DFT results

Compound, Symmetry, Method, Nearest neighbours (C–H) [Å], Nearest neighbours (N–S) [Å], Nearest neighbours (Co–N) [Å]
monoclinic C5H5CoN2S2, P2_1/c, r2SCAN+rVV10, 1.08, 1.56, 1.80